{"compound": "FrMnAs", "space_group": "P4/nmm, No. 129", "method": "hybrid DFT (HSE06)", "calculated least direct gap [eV]": 1.23, "calculated band gap with spin-orbit coupling [eV]": 1.19}
{"compound": "RbKPb2Sb2", "space_group": "P3m1, No. 156", "method": "hybrid DFT (HSE06)", "calculated least direct gap [eV]": 0.82, "calculated band gap with spin-orbit coupling [eV]": 0.27, "calculated least direct gap with spin-orbit coupling [eV]": 0.30}
{"compound": "La3CF5", "space_group": "C2/c", "method": "hybrid DFT (HSE06)", "calculated least direct gap [eV]": 3.14, "calculated band gap with spin-orbit coupling [eV]": 3.14}
{"compound": "Ag2AlAsSe4", "space_group": "I-4, No. 82", "method": "hybrid DFT (HSE06)", "calculated least direct gap [eV]": 1.74, "calculated band gap with spin-orbit coupling [eV]": 1.43}
{"compound": "KLiScCl5", "space_group": "C2/c, No. 15", "method": "r²SCAN+rVV10", "calculated least direct gap [eV]": 4.09}
{"compound": "LiTlDyCl5", "space_group": "C2/c, No. 15", "method": "hybrid DFT (HSE06)", "remark": "4f levels left out", "calculated least direct gap [eV]": 5.33, "calculated band gap with spin-orbit coupling [eV]": 5.08, "calculated least direct gap with spin-orbit coupling [eV]": 5.11}
{"compound": "Nd2Mn3Sb4S12", "space_group": "P-1", "method": "hybrid DFT (HSE06)", "remark": "4f levels left out", "calculated least direct gap [eV]": 2.03, "calculated band gap with spin-orbit coupling [eV]": 1.71}
{"compound": "Ba3EuBr8", "space_group": "I4/mmm, No. 139", "method": "hybrid DFT (HSE06)", "calculated least direct gap [eV]": 3.78}
{"compound": "ZnBeS2", "space_group": "I-42d", "method": "GW (G0W0@r²SCAN)", "calculated least direct gap [eV]": 4.72, "quasiparticle weight at valence top": 0.79, "quasiparticle weight at conduction bottom": 0.83, "calculated band gap with spin-orbit coupling [eV]": 4.71, "calculated least direct gap with spin-orbit coupling [eV]": 4.71}
{"compound": "C14H10CdN6O6", "space_group": "C2/c", "method": "hybrid DFT (HSE06)", "calculated least direct gap [eV]": 3.29, "calculated band gap with spin-orbit coupling [eV]": 3.26}
{"compound": "CdZn2(BO3)2", "space_group": "P1, No. 1", "method": "hybrid DFT (HSE06)", "calculated least direct gap [eV]": 4.08, "calculated band gap with spin-orbit coupling [eV]": 4.08}
{"compound": "Ra2UPuO6", "space_group": "Fm-3m, No. 225", "method": "hybrid DFT (HSE06)", "calculated least direct gap [eV]": 2.50}
{"compound": "rutile-like cobalt(II) dicyanamide", "method": "hybrid DFT (HSE06)", "calculated least direct gap [eV]": 4.06}
{"compound": "Cd2OS", "space_group": "P3m1", "method": "hybrid DFT (HSE06)", "calculated least direct gap [eV]": 0.52, "calculated band gap with spin-orbit coupling [eV]": 0.50, "calculated least direct gap with spin-orbit coupling [eV]": 0.50}
{"compound": "ZnAlON", "space_group": "Pca2_1, No. 29", "method": "hybrid DFT (HSE06)", "calculated least direct gap [eV]": 2.74, "calculated band gap with spin-orbit coupling [eV]": 2.70}
{"compound": "CdMnPoO6", "space_group": "P-31c, No. 163", "method": "DFT (r2SCAN)", "calculated least direct gap [eV]": 1.38, "calculated band gap with spin-orbit coupling [eV]": 1.28}
{"compound": "NaAgCaCl4", "space_group": "Imma, No. 74", "method": "hybrid DFT (HSE06)", "calculated least direct gap [eV]": 4.93, "calculated band gap with spin-orbit coupling [eV]": 4.86}
{"compound": "K3Tl3VBr8", "space_group": "R-3m, No. 166", "method": "hybrid DFT (HSE06)", "calculated least direct gap [eV]": 3.62, "calculated band gap with spin-orbit coupling [eV]": 3.42}
{"compound": "NaCa2InCl8", "space_group": "P2/m, No. 10", "method": "hybrid DFT (HSE06)", "calculated least direct gap [eV]": 4.84, "calculated band gap with spin-orbit coupling [eV]": 4.77}
{"compound": "CsNaLiH3", "space_group": "Cmcm, No. 63", "method": "hybrid DFT (HSE06)", "calculated least direct gap [eV]": 4.07, "calculated band gap with spin-orbit coupling [eV]": 3.86}
{"compound": "BaV6O11", "space_group": "Cmcm, No. 63", "method": "hybrid DFT (HSE06)", "calculated least direct gap [eV]": 1.42}
{"compound": "HgAu2F8", "space_group": "P4/mcc", "method": "hybrid DFT (HSE06)", "calculated least direct gap [eV]": 3.63, "calculated band gap with spin-orbit coupling [eV]": 3.50, "calculated least direct gap with spin-orbit coupling [eV]": 3.50}
{"compound": "Rb2PdBr4", "space_group": "P4/mmm", "method": "hybrid DFT (HSE06)", "calculated least direct gap [eV]": 2.67, "calculated band gap with spin-orbit coupling [eV]": 2.56, "calculated least direct gap with spin-orbit coupling [eV]": 2.56}
{"compound": "AcSeF", "space_group": "P6_3/mmc, No. 194", "method": "hybrid DFT (HSE06)", "calculated least direct gap [eV]": 3.01, "calculated band gap with spin-orbit coupling [eV]": 2.81, "calculated least direct gap with spin-orbit coupling [eV]": 2.81}
{"compound": "Rb3Na3MgBr8", "space_group": "R-3m", "method": "hybrid DFT (HSE06)", "calculated least direct gap [eV]": 5.26, "calculated band gap with spin-orbit coupling [eV]": 5.09, "calculated least direct gap with spin-orbit coupling [eV]": 5.09}
{"compound": "KFe2(HSeO3)(SeO3)3", "space_group": "P2", "method": "hybrid DFT (HSE06)", "calculated least direct gap [eV]": 3.45}
{"compound": "C14H14N2O6Sn", "space_group": "C2/c", "method": "r²SCAN+rVV10", "calculated least direct gap [eV]": 3.41, "calculated band gap with spin-orbit coupling [eV]": 3.39}
{"compound": "KNa2AgBr4", "space_group": "Cmcm, No. 63", "method": "hybrid DFT (HSE06)", "calculated least direct gap [eV]": 4.15, "calculated band gap with spin-orbit coupling [eV]": 4.08}
{"compound": "CsNa2LiF4", "space_group": "Cmcm", "method": "hybrid DFT (HSE06)", "calculated least direct gap [eV]": 8.25, "calculated band gap with spin-orbit coupling [eV]": 8.24}
{"compound": "C20H16F8I4O4", "space_group": "P-1, No. 2", "method": "r²SCAN+rVV10", "calculated least direct gap [eV]": 3.77, "calculated band gap with spin-orbit coupling [eV]": 3.75}
{"compound": "Mg5TeSe4", "space_group": "I-4m2, No. 119", "method": "hybrid DFT (HSE06)", "calculated least direct gap [eV]": 2.98, "calculated band gap with spin-orbit coupling [eV]": 2.73, "calculated least direct gap with spin-orbit coupling [eV]": 2.73}
{"compound": "NaCa2CeO4", "space_group": "I4/mmm, No. 139", "method": "hybrid DFT (HSE06)", "calculated least direct gap [eV]": 2.53}